Computed values

| formula | space group | theory | mean atomic volume [Å³/atom] |
|---|---|---|---|
| KBiTe2 | No. 140 | r2SCAN+rVV10 | 36.3 |